Within DFT (r2SCAN), a single Ag atom inserted into the a-Si:H network at 10 at.% H (charge -1 e, most stable site in each amorphous cell, cell-averaged) (remark: this method missed its lab check; a learned potential made the glass) is found to have a shortest interatomic distance from Ag of 2.50 Å.
Within r²SCAN+rVV10, a supported Rh_4 cluster on bare TaC(100) (lowest-energy 2D structure, lying flat) is found to have a shortest Rh-Rh internuclear distance in the cluster of 2.72 Å, a nearest-neighbor distance to a surface C atom of 1.89 Å, a net Bader charge of the cluster of -1.51 e, a μ_spin(cluster), Hirshfeld of 0.0 μB and a binding energy of the cluster to the surface, relative to the free cluster in the same frozen geometry (positive if bound) of 16.10 eV.
Within DFT (r2SCAN), an O atom (bonded to 2 In and 1 Ga; 2.47 Å from the defect) at interstitial H (charge -1; as H on metal; nearest metals In at 1.9 Å, In at 2.0 Å, Ga at 2.8 Å, Ga at 3.0 Å and In at 3.5 Å) in amorphous InGaZnO_x (In/Ga/Zn molar ratio 3/2/1) (remark: not checked against measurements; a learned potential made the glass; the structure isn't a minimum in HSE06; usually not the lowest form at this charge; without the cell's charged background, about 0.2 eV higher per unit of positive charge; with the core hole its sign may differ) is found to have an initial-state contribution to the O 1s binding energy shift from the average over O atoms in the defect-free film of -0.30 eV and an initial-state O 1s core-level binding energy shift relative to the same atom in the defect-free structure of -0.27 eV.
a short-circuited metal-ferroelectric-metal capacitor of P4mm PbTiO₃(001) with RuO₂-terminated SrRuO₃(001) as the metal (13 cation planes thick, ending in PbO, cubic perovskite SrRuO3 strained to fit the film, abrupt single-domain model, planes counted from the interface that the polarization points away from) was studied in r²SCAN+rVV10 (remark: not checked against measurements), where its layer-resolved out-of-plane cation–anion polar shift (cation layer 13) equals 0.27 Å.
Within ωB97M-V//ωB97X-D3(BJ), the dissociation of an isolated NiOBr molecule into NiO and Br⁻ upon capture of a free electron (remark: not checked against measurements) is found to have a thermodynamic energy threshold E_thr at 0 K of -0.30 eV.
Within r²SCAN ΔSCF on r²SCAN+rVV10 geometries, an N atom (bonded to H and 2 C, and to Ga of the surface; donating an H bond to O) of intact adsorbed HNMe2 on amorphous InGaZnO₄ surface with OH at an areal density of 6.9 nm⁻² (0.86 nm⁻² coverage) (remark: not checked against measurements; one small patch, and a learned potential made the glass; the surface is metastable, as it has a lower form) is found to have a core-level N 1s binding-energy shift (relative to N bonded to H and 2 C in gaseous HNMe2) of 0.17 eV, an initial-state part of the N 1s shift (relative to N bonded to H and 2 C in gaseous HNMe2) of 1.93 eV and a final-state (screening) part of the N 1s shift (relative to N bonded to H and 2 C in gaseous HNMe2) of -1.76 eV.
Within transition-state theory on HSE06-D3(BJ)//r²SCAN+rVV10, the reaction O-H* + HfI4 → O-HfI3* + HI on beta-Si₃N₄ (0001) with 6.0 OH and 6.0 NH groups per nm² (1.50 nm² surface unit cell, gas-phase pressure of 10 Pa) (remark: r2SCAN+rVV10 missed its lab check on sticking probabilities; a lower path may exist; includes a surface proton's move; the slab has a lower form) is found to have a common logarithm of the net per-site reaction rate in s⁻¹ at 150 °C, competition from other reactions ignored of -5.9, a common logarithm of the net per-site reaction rate in s⁻¹ at 250 °C, competition from other reactions ignored of -2.2, a common logarithm of the net per-site reaction rate in s⁻¹ at 350 °C, competition from other reactions ignored of 0.2 and a common logarithm of the net per-site reaction rate in s⁻¹ at 450 °C, competition from other reactions ignored of 0.7.
Within DFT (r2SCAN), SnO2 (P42/mnm) with Pb on 6.25% of the Sn sites (1.7×10²¹ cm⁻³) (periodic array of neutral dopants, at the undoped r2SCAN lattice) (remark: not checked against measurements) is found to have an average linear lattice strain if the cell were allowed to relax of 0.308 %, a lattice strain parallel to c on releasing the cell constraint of 0.363 %, a strain ⊥ c expected on cell optimisation of 0.281 %, a (Δa/a)/N_dopant of 1.79 Å³ and a computed band gap change due to dopant-induced lattice strain alone of -0.109 eV.
An O atom (bonded to 2 In and 1 Ga; 3.71 Å from the defect) at interstitial H (charge +1; as a hydroxyl; nearest metals In at 2.7 Å, Ga at 2.9 Å, In at 2.9 Å, Ga at 3.2 Å and Ga at 3.3 Å) in amorphous InGaZnO_x (In/Ga/Zn molar ratio 1/2/1) was studied in HSE06 on r²SCAN geometries (remark: such values missed their lab check; a learned potential made the glass; includes a lasting rearrangement of the glass), where its ¹⁷O QCC (C_Q) equals 3.86 MHz.
Within ωB97M-V//ωB97X-D3(BJ), gaseous GaFI2 (name: fluorodiiodogallium) is found to have an I 5p component of the MO emptied upon vertical ionization of 98 % and a hole-orbital RMS radius (vertical ionisation) of 2.2 Å.
an isolated pair of neutral Al and Mo atoms (lowest electronic state found, relative to the separate atoms) was studied in scalar-relativistic Hartree-Fock (remark: not checked against measurements), where its interatomic potential at 1.8 Å equals 5.427 eV, its interatomic potential at 2 Å equals 2.599 eV, its interatomic potential at 2.2 Å equals 1.122 eV and its interatomic potential at 2.4 Å equals 0.384 eV.
Within ωB97M-V//r²SCAN+rVV10 with a CCSD(T) cluster correction, the ligand transfer F* + BBr3 → Br* + BFBr2, which hands Br to a top Si atom (originally bonded to 3 O and 1 F) on α-cristobalite SiO₂(101) with an F coverage of 4.9 nm⁻² (in-plane supercell area: 1.63 nm2) (remark: r2SCAN+rVV10 missed its lab check on barriers) is found to have an E(TS) − E(adsorbed state) of 1.59 eV, a TS energy relative to separated reactants of 1.21 eV, a reverse barrier height referenced to the adsorbed products of 1.59 eV and an overall energy barrier, desorption included (largest energy rise from any state to any later state) of 1.59 eV.
Within HISS, an O vacancy with added F near the interface of amorphous SiO2 on amorphous InGaZnO4 (5.6 Å into the amorphous SiO2 from interface 1) (remark: one site in one model; shallow levels aren't counted) is found to have an only stable charge state within the gap of amorphous InGaZnO₄ of 1 e.
The reaction O-H* + HfCl4 → O-HfCl3* + HCl on a-Al₂O₃ slab with 7.2 surface OH per nm² (1.11 nm² periodic slab model) was studied in HSE06-D3(BJ)//r²SCAN+rVV10 (remark: not checked against measurements; one patch of a glass that a learned potential made; other bonds change too; the slab has a lower form), where its ΔE, separated reactants → adsorbed products equals -1.91 eV, its reaction energy including product desorption, relative to the separated reactants equals -1.62 eV and its desorption energy E_des of the gas-phase product equals 0.29 eV.
the gas-phase dissociative electron attachment e⁻ + Me2CO → CH3CO + CH3⁻ (parent molecule: acetone) was studied in r²SCAN-D4//ωB97X-D3(BJ) (remark: not checked against measurements), where its thermodynamic energy threshold E_thr at 0 K equals 3.43 eV.
Within DFT-PBEsol, LaRh3Si2 in P6/mmm (r2SCAN structure) is found to have a ⟨vF⟩ of 7.81 ×10⁵ m/s.
SiBr₂CH₃* → SiBrCH₃* + Br* on W(110) was studied in rev-vdW-DF2 (remark: further bonds break past the saddle), where its TS Si···Br distance (bond cleavage) equals 2.69 Å, its abs(ν_imag) at the TS, rigid slab equals 39 1/cm, its net Bader charge on the adsorbate in the activated complex equals -0.60 e and its zero-point energy correction to the forward activation energy equals -0.07 eV.
an isolated pair of neutral Cr and Re atoms (lowest electronic state found, relative to the separate atoms) was studied in scalar-relativistic ωB97M-V (remark: not checked against measurements; lacks spin-orbit coupling, which matters here), where its interatomic potential at 1.6 Å equals 3.436 eV, its interatomic potential at 1.8 Å equals 0.730 eV and its interatomic potential at 2 Å equals -0.269 eV.
Within PBEsol ΔSCF on r²SCAN+rVV10 geometries, a C atom (in C8H13Pt; bonded to H and 2 C, and to 2 Mo of the surface) of the adsorbed product of the step Pt(MeCp)Me3 → Pt(MeCp)Me2* + Me* on uncovered (110) face of molybdenum (0.89 nm⁻² coverage) (remark: not checked against measurements; the product may have lower forms) is found to have a core-level C 1s binding-energy shift (relative to C bonded to H, 2 C and Pt in gaseous Pt(MeCp)Me3, 1.43, 1.43 and 2.33 Å from its heavy neighbours, after adding the adsorbate-free surface's work function) of -1.04 eV.
Within DFT (r2SCAN), Cl interstitial migration in TiSi₂ in Fddd (stable configuration: substitutional Cl plus the Si it ejects, evaluated at the highest-energy saddle for three-dimensional diffusion, 4 Si and 4 Ti around Cl, host Si shifted out of lattice positions) (remark: rough, from a coarse k-mesh) is found to have an Ω_rel of 24.3 Å³.
Within r²SCAN+rVV10//rev-vdW-DF2, the reaction Ru(dmbd)(CO)3* + O* → Ru(CO)3* + CH3C(CH2)C(CH2)(CH3)O* on Ru(0001) precovered with 5.0 O per nm² (1.59 nm² cell, dmbd: 2,3-dimethylbutadiene) (remark: the same calculation in rev-vdW-DF2 missed its lab check on clean surfaces' barriers; only an estimate, as no saddle converged) is found to have a transition-state energy relative to the separately adsorbed reactants of 3.67 eV.
Within scalar-relativistic PBE0, a free pair of neutral helium and nitrogen atoms (most stable electronic state found, E = 0 for the dissociated atoms) (remark: not checked against measurements) is found to have an interatomic potential at 2 Å of 0.250 eV, an interatomic potential at 2.2 Å of 0.112 eV, an interatomic potential at 2.4 Å of 0.048 eV and an interatomic potential at 2.6 Å of 0.018 eV.
Within RPBE on rescaled r²SCAN geometries (VASP), Au-site Ir at the (111) ISF in Au in Fm-3m (remark: not checked against measurements) is found to have a ΔE_seg (site adjacent to the fault plane, nearest position, negative = segregation favored) of 0.083 eV and a segregation energy at the lowest-energy site near the fault (negative = bound) of 0.006 eV.
Within HSE06 on r²SCAN geometries, an In atom (bonded to 6 O; to 5 O without the defect; 2.80 Å from the defect) at interstitial H (charge -1; as a hydroxyl; nearest metals Zn at 2.4 Å, Zn at 2.7 Å, In at 2.7 Å, In at 2.7 Å and In at 2.8 Å) in amorphous InGaZnO_x (In/Ga/Zn molar ratio 1/3/6) (remark: such values missed their lab check, which had only other elements; a learned potential made the glass; metals trap two of the electrons, and in HSE06 such forms are almost never as stable as charge +1; includes a lasting rearrangement of the glass) is found to have a ¹¹⁵In quadrupolar coupling constant C_Q of -161 MHz.
the gas-phase ligand-exchange reaction HfCl₄ + Al(C₂H₅)₃ → Hf(C₂H₅)Cl₃ + Al(C₂H₅)₂Cl was studied in transition-state theory with Eckart tunneling on PBE0-D3(BJ)//ωB97X-D3(BJ) (remark: not checked against measurements; a lower saddle may exist; overstated, as the saddle lies below the reactants), where its common logarithm of the high-pressure limiting rate coefficient in cm³ molecule⁻¹ s⁻¹ at 100 °C equals -13.5, its common logarithm of the high-pressure limiting rate coefficient in cm³ molecule⁻¹ s⁻¹ at 200 °C equals -13.9, its common logarithm of the high-pressure limiting rate coefficient in cm³ molecule⁻¹ s⁻¹ at 300 °C equals -14.1 and its common logarithm of the high-pressure limiting rate coefficient in cm³ molecule⁻¹ s⁻¹ at 400 °C equals -14.2.
Within LAK on r²SCAN geometries, an O atom (bonded to 3 In and 1 Zn; 2.61 Å from the defect) at an O vacancy (charge +2; the missing O was bonded to 3 In and 1 Ga; nearest metals In at 2.3 Å, In at 2.3 Å, Ga at 2.5 Å, In at 2.6 Å and In at 3.4 Å) in amorphous InGaZnO_x (In/Ga/Zn molar ratio 5/1/3) (remark: such values missed their lab check; a learned potential made the glass) is found to have a ¹⁷O QCC (C_Q) of 3.25 MHz.
the formation of Ir(N(CH₃)₂)F₅ and SiH₃F from IrF₆ and SiH₃N(CH₃)₂ by gas-phase ligand exchange was studied in PBE0-D3(BJ)//ωB97X-D3(BJ) (remark: not checked against measurements; strong spin-orbit coupling is left out), where its transition-state enthalpy relative to the free reactants at 298 K for the quartet pathway equals -29.5 kJ mol⁻¹.
Within HSE06 on r²SCAN+rVV10 geometries, a bilayer of α-In2Se3-type Ga2S3 (fourfold side up) on α-In2Se3-type Ga2S3 (fourfold side down) in AbBcA CaBbC stacking (sites lettered from the bottom, anions in capitals) (remark: not checked against measurements) is found to have a computed VBM–CBM gap of 2.60 eV.
Within LC-ωPBE-D3(BJ)/SMD//B3LYP-D4, the aqueous cleavage of the Si-O bond of Si(CH=CH2)(OH)2-OSiH3 (a cluster model of a low-k film or a silane's monolayer) by water (helped by H3PO4) (microsolvated by 3 extra waters, 1 mol/L etchant, direct reaction without forming an adduct, not the most favorable path found) (remark: this method missed its lab check) is found to have a Gibbs energy of activation at 25 °C taken as the largest increase from the reactants or any preceding minimum of 91.2 kJ mol⁻¹.
Within DD-RSH-CAM, Sb replacing Y in YAl₃N₄ in Cm (atomically ordered alloy) is found to have a nearest-neighbor Sb-N distance (charge state +2) of 1.95 Å, a displacement of Sb from the lattice site in charge state +2 of 0.03 Å, a nearest-neighbor Sb-N distance (charge state +1) of 2.00 Å, a displacement of Sb from the lattice site in charge state +1 of 0.23 Å, a nearest-neighbor Sb-N distance (charge state 0) of 2.07 Å and a displacement of Sb from the lattice site in charge state 0 of 0.39 Å.
Within HSE06 on r²SCAN+rVV10 geometries, a 4-layer stack of BN in Ab Ca Ac Ca stacking (sites labeled bottom to top, uppercase for anions and lowercase for cations) (remark: not checked against measurements) is found to have a change in average atomic-site electrostatic potential from layer 1 to layer 2 (numbered from the bottom up) of -88.0 mV, a change in average atomic-site electrostatic potential from layer 2 to layer 3 (numbered from the bottom up) of -1.5 mV and a change in average atomic-site electrostatic potential from layer 3 to layer 4 (numbered from the bottom up) of -22.1 mV.
Within LAK on r²SCAN geometries, an O atom (bonded to 3 In at 2.09 to 2.18 Å) in amorphous InGaZnO_x (In/Ga/Zn molar ratio 10/1/1) (non-defective cell, melt-quench realization 2) (remark: such values missed their lab check; a learned potential made the glass) is found to have a ¹⁷O QCC (C_Q) of 4.80 MHz.